formula & method & remark & result \\
\hline
surface reaction CH3CC_ads → CH2CC_ads + H_ads on NiSi(111), Ni/Si termination & harmonic transition-state theory on optB88-vdW//rev-vdW-DF2 & the same calculation in rev-vdW-DF2 missed its lab check on barriers & log10 of the rate constant of the forward reaction in s⁻¹ at 200 °C 6.6; log10 of the rate constant of the forward reaction in s⁻¹ at 300 °C 7.7; log10 of the rate constant of the forward reaction in s⁻¹ at 400 °C 8.5; log10 of the reverse rate constant in s⁻¹ at 300 °C, per site at unit coverages 4.8 \\
the reaction CHCHCHCHCCHC* + O* → CCHCHCHCCHC* + OH* on Ru(10-11) & harmonic transition-state theory on RPBE//rev-vdW-DF2 & - & log10 of the forward reaction rate per site in s⁻¹ at unit coverages and 200 °C 0.2; log10 of the forward reaction rate per site in s⁻¹ at unit coverages and 300 °C 2.5; log10 of the forward reaction rate per site in s⁻¹ at unit coverages and 400 °C 4.1; log10 of the reverse rate constant in s⁻¹ at 300 °C, per site at unit coverages 1.5 \\